* IrPtSi4 (space group P4/mmm), +1.5% shear strain between [100] and [001]: DFT (PBE) mean distance to the nearest neighbour 2.479 Å, shortest distance from Si to its first shell of neighbours 2.471 Å, longest distance from Si to its first shell of neighbours 2.936 Å